polar orthorhombic (Pca21) HfO2 with Gd on 6.25% of the cation sites and compensating vacancies on 1.56% of the O sites, clamped to the polar phase's (111) plane at +1% biaxial strain, in its own lowest orientation, one quasi-random Hf30Gd2O63 cell by r2SCAN+rVV10 (remark: not checked against measurements; 4f levels left out) → theoretical electronic band gap (counting any defect levels) 3.84 eV
In2O3 (Ia-3) doped with bromine to 9.5×10²⁰ cm⁻³ (2.08% of the oxygen sites), periodic charge-neutral doping, pristine r2SCAN lattice constants, SOC not included by HSE06 on r2SCAN geometries (remark: this method missed its lab check) → Fermi level position with respect to the valence band edge (EF − Ev) 3.730 eV, blue shift of the absorption edge 1.156 eV, m*e,opt 0.370 m_0, unscreened Drude plasma energy 1.89 eV
adsorbed SiH3Cl → adsorbed SiH3 + adsorbed Cl on Co/Si-terminated CoSi(100) bearing 1.3 iPr-amd ligands per nm², 1.56 nm² cell, iPr-amd: N,N'-diisopropylacetamidinate by harmonic transition-state theory on rev-vdW-DF2 (remark: this method missed its lab check on clean surfaces' barriers; the barrier may be too high, as the path starts above the reactants' lowest state) → 300 °C reverse rate constant per site at unit coverages, log10(k/s⁻¹) 5.3, common logarithm of the reaction probability per surface collision from the gas phase at 300 °C, layer blocking not included 0.0
EtSH adsorbed on Ge(111), with one Cl on each top Ge atom, molecularly adsorbed at 0.80 per nm² by r2SCAN+rVV10 → distortion energy of the surface on adsorption 0.00 eV, adsorbate preparation energy 0.00 eV, interaction energy of the deformed adsorbate and surface -0.26 eV, E_ads,nl (nonlocal dispersion part of the adsorption energy) -0.17 eV
single platinum adatom on titanium (0001) subjected to 1.5% in-plane biaxial compression by PBEsol (remark: not checked against measurements; the program warned about an electronic state) → hopping barrier along the easiest diffusion direction 0.274 eV
aqueous cleavage of the Ge-Si bond of Ge(OH)-Si at a corner of a ten-atom cage cut from silicon and capped with H, as on a (111) face, with Si elsewhere (a cluster model of SiGe) by F⁻, 3 more waters included explicitly, 1 mol dm⁻³ etchant, proceeds directly with no adduct by LC-ωPBE-D3(BJ)/SMD//B3LYP-D4 (remark: this method missed its lab check; the change with temperature is unreliable; ωB97M-V's barriers for Ge and SiGe are far above those from measured etch rates) → base-10 logarithm of the per-bond Eyring rate in s⁻¹ at 80 °C and an etchant concentration of 1 mol L⁻¹ -13.5
all-amorphous HfO2-on-In3GaZn2O8 stack, O atom (bonded to 3 Hf at 2.14 to 2.24 Å and 1 In at 2.29 Å; 0.5 Å into the amorphous HfO2 from the interface) in a stack by PBEsol ΔSCF on HSE06 geometries (remark: atoms' shifts narrowly missed their lab check; one small model of the interface) → O 1s BE shift (reference: mean peak position inside the amorphous HfO2 film) 0.47 eV, initial-state contribution to the O 1s core-level shift relative to the mean line inside the amorphous HfO2 0.59 eV, ΔBE(O 1s) from final-state screening (vs. a-HfO2 interior average) -0.12 eV
bixbyite In2O3, Sn(In)-N(O) associate, ground-state structure at each charge state q by HSE06 (remark: not checked against measurements) → (+/0) thermodynamic transition level above the valence band edge 1.38 eV, d(ET − EV)/dp, +1/0 level -4 meV/GPa, pressure coefficient of the depth of the (+1/0) charge transition level below the conduction band edge 41 meV/GPa
orthorhombic Si2Zr in #63, Re(Si), most favorable crystallographically distinct site by r2SCAN → Re Bader charge -0.82 e, local magnetic moment on Re 0 Bohr magnetons, defect relaxation volume 4.3 Å3, nearest Re–Si separation 2.60 Å, nearest Re–Zr separation 2.74 Å
GaSb in F-43m, recoiling Sb atom, bonded to 4 Ga, 144-atom cell at 0 K, kicked about 3° off [110], 33° from pointing at a bonded neighbour, on a line that passes 0.2 Å from the Sb atom 4.3 Å ahead, one trajectory after a recoil of 15.7 eV by r2SCAN molecular dynamics → distance between the recoiling atom and its original site 864.79 fs into the recoil 0.24 Å, distance between the recoiling atom and its original site 1292.29 fs into the recoil 0.59 Å
β-Si3N4(10-10) surface terminated with 4.5 NH2 and 4.5 NH per nm², band of the symmetric N-C stretch of CH3 bonded to N (3 modes per cell) at the reacting site after the step N-H* + Hf(NMe2)4 → N-Hf(NMe2)3* + HNMe2, cell area 1.3 nm² by PBEsol (remark: not checked against measurements; the product may have lower forms) → out-of-plane IR intensity per cell 150 km/mol
ZnTe:I (F-43m, [I] = 1.1×10²¹ cm⁻³, 6.25% of the Te sublattice), periodic doping, neutral charge state, lattice vectors held at pristine r2SCAN+rVV10 values, SOC off by TASK on r2SCAN geometries (remark: the same calculation in HSE06 missed its lab check) → theoretical band gap change of the undoped host at the same electron concentration in a jellium background -0.040 eV
Mo diffusion along the coincidence interface of Ru(0001) with β-Si3N4(0001), matched at 25:3 surface cells, rotated by 30°, Si3N4 strained by 2.6% and 2.6% by RPBE (remark: the same calculation in r2SCAN missed its lab check; an idealized interface) → segregation energy, E_seg, with respect to the most stable bulk site in Ru (negative for attraction) -0.47 eV
surface reaction MoOCl3_ads → MoOCl2_ads + Cl_ads on Mo(110) with 10.7 × 10¹⁴ cm⁻² of preadsorbed CO, surface cell area 1.12 nm² by harmonic transition-state theory on rev-vdW-DF2 (remark: this method missed its lab check on clean surfaces' barriers; an adsorbed state may be short-lived; it may split as it lands; the saddle has no imaginary mode on a rigid slab; may be too fast, as any rise to the separated fragments isn't counted) → log10 of the rate constant of the forward reaction in s⁻¹ at 200 °C 13.0, log10 of the rate constant of the forward reaction in s⁻¹ at 300 °C 13.1, log10 of the rate constant of the forward reaction in s⁻¹ at 400 °C 13.1
amorphous ternary oxide containing gallium and zinc in a mole ratio of 5 to 1, O atom (bonded to 3 Ga; 2.47 Å from the defect) at an O vacancy (charge +2; the missing O was bonded to 3 Ga; nearest metals Ga at 2.3 Å, Ga at 2.3 Å, Ga at 2.9 Å, Ga at 3.0 Å and Zn at 3.3 Å) by r2SCAN (remark: not checked against measurements; a learned potential made the glass; includes a lasting rearrangement of the glass; without the cell's charged background, about 0.2 eV higher per unit of positive charge; with the core hole its sign may differ) → initial-state O 1s binding energy relative to the average for oxygen in the defect-free film 1.21 eV, initial-state O 1s core-level binding energy shift relative to the same atom in the defect-free structure 0.62 eV
WBr4···GeH3Br product complex formed by gas-phase abstraction from WBr5 by GeH3, on the triplet surface by r2SCAN-D4//ωB97X-D3(BJ) (remark: not checked against measurements; strong spin-orbit coupling is left out) → enthalpy relative to the separated reactants at 298 K -170.6 kJ mol⁻¹
Si–O bond cleavage in water of the SiON model cluster Si(NH2)3–OSiH3 by F⁻ accompanied by NH4⁺, 3 more waters included explicitly, 1 mol dm⁻³ etchant with its components already associated, proceeds associatively by ωB97M-V/SMD//B3LYP-D4 (remark: this method missed its lab check; probably overstates the barrier, as another protonated group would leave first) → maximum Gibbs energy rise from the reactants or any on- or off-path minimum to a later transition state at 25 °C 69.6 kJ mol⁻¹, log10(k_Eyring/s⁻¹) per bond at 25 °C with 1 mol/L pre-associated etchant 0.6
amorphous ternary oxide containing indium and zinc in a mole ratio of 2 to 1, Zn atom (neighbours O at 1.94, 1.96, 2.06 and 2.10 Å; nearest metal Zn at 2.93 Å; 3.77 Å from the defect) at interstitial H (charge +1; as a hydroxyl; nearest metals Zn at 2.4 Å, In at 2.5 Å, Zn at 2.5 Å, In at 2.9 Å and Zn at 3.1 Å) by LAK ΔSCF on r2SCAN geometries (remark: not checked against measurements; a learned potential made the glass; without the cell's charged background, about 0.2 eV higher per unit of positive charge) → Zn 2p XPS binding energy shift vs. the mean over Zn atoms in the defect-free film 0.30 eV
surface reaction Ir(CH2CHCH2)(CO)3(ads) + O(ads) → Ir(CH2CHCH)(CO)3(ads) + OH(ads) on Ir(100) by RPBE//rev-vdW-DF2 (remark: this method puts whole depositions too far uphill) → reaction energy with each species adsorbed separately -0.45 eV
GeSe2 in the amorphous state, reaction Se-Se + H2S → Se-SH + H-Se of one molecule with one Se-Se bond, at one 2.34 Å bond picked for a low transition state, with the attacked Se bonded to 1 Se and 1 Ge, and the leaving Se to 1 Se and 1 Ge at an angle of 102° to the bond, at the transition state by r2SCAN+rVV10 (remark: a learned potential made the glass; other bonds change too) → imaginary frequency (rest of the glass fixed) 60 cm-1, internuclear distance r(Se–Se), attacked atom to leaving atom 3.44 Å, internuclear distance r between the attacked selenium and the sulfur of the attacking molecule 2.58 Å, interatomic distance between the reacting molecule's S and the migrating H 1.51 Å, internuclear distance r from the migrating H to the leaving-group Se 1.96 Å
excess chlorine atom in a-Al60Ti40, most stable position in a single cell, titanium neighbors at 2.42, 2.45, 2.45 and 2.50 Å by r2SCAN (remark: a most stable site has a host atom moved to another place, and a lower one may have been missed; a learned potential made the glass) → net Bader charge of the chlorine atom -1.07 e, est. partial vol. of Cl 16.2 Å3, change in supercell magnetic moment upon Cl insertion -1.99 Bohr magnetons, greatest distance moved by a host atom (one of the aluminum atoms) 3.69 Å
bare ZnO(10-10) in the wurtzite structure, ordered monolayer of the carboxylic acid C5H10O2 (R-COOH → RCOO* + H*, R = butyl, H* on a surface anion), molecules packed at 4.47 per nm², 3 to a cell by rev-vdW-DF2 → number of gauche defects in the tails 0 per cell, mean number of surface anchoring bonds 1.33 per molecule, mean molecule–substrate oxygen–zinc bond distance 1.96 Å
4H-SiC(11-20), bare, etch step Br2(g) → Br (on 1 C and 1 Si) + Br (on 1 Si) (Br2 breaking its Br-Br bond), 1.07 nm² surface cell by r2SCAN+rVV10 → Br-Br distance at the transition state, a bond that the reaction breaks 2.58 Å, lower bound on the imaginary frequency of the transition state 39 cm-1
Si3H8(ads) → SiH3SiH2SiH2(ads) + H(ads) on C54 TiSi2(111) (Si termination, N(CH3)2 precoverage 3.7 nm⁻²), surface cell area 1.36 nm² by r2SCAN+rVV10//rev-vdW-DF2 (remark: the same calculation in rev-vdW-DF2 missed its lab check on clean surfaces' barriers; the layer rearranges into a higher form than its reference, and a lower one may exist; an adsorbed state may be short-lived; the surface itself rearranges) → Ea of the reverse step, with the products adsorbed apart as the reference 1.19 eV